Calculated properties

- Ge<sub>20</sub>Te<sub>58</sub>S<sub>22</sub> glass: r2SCAN+rVV10 (remark: a learned potential made the glass) mass density (ρ) 4.80 g cm⁻³
- amorphous Bi35Ti24Al10Te31 oxide: r2SCAN+rVV10 (remark: a learned potential made the glass) mass density (ρ) 6.123 g cm⁻³, elastic modulus 54.119 GPa, mean cationic coordination number ⟨CN⟩ 4.907, average bond length d<sub>avg</sub> 2.084 Å, formation energy per atom (E<sub>form</sub>) -1.946 eV atom⁻¹
- Si<sub>0.64</sub>Al<sub>0.36</sub>O<sub>0.693</sub>N<sub>0.751</sub> glass: r2SCAN+rVV10 (remark: a learned potential made the glass) mass density (ρ) 2.922 g cm⁻³, elastic modulus 171.718 GPa, mean cationic coordination number ⟨CN⟩ 4.086, average bond length d<sub>avg</sub> 1.750 Å, formation energy per atom (E<sub>form</sub>) -1.979 eV atom⁻¹
- amorphous Ge40Se40Te20: r2SCAN+rVV10 (remark: a learned potential made the glass) mass density (ρ) 4.816 g cm⁻³, elastic modulus 22.949 GPa, mean coordination number 2.780, average bond length d<sub>avg</sub> 2.505 Å, formation energy per atom (E<sub>form</sub>) -0.099 eV atom⁻¹